* Si(001)–Si2N2O interface, model's only Si atom bonded to two O and two Si in the Si in a stack: PBEsol on HSE06 geometries (remark: atoms' shifts narrowly missed their lab check; one small model of the interface; the frozen core made Si's shifts 12% too large in test molecules) initial-state Si 2p binding-energy shift (relative to the mean line inside the Si) 1.21 eV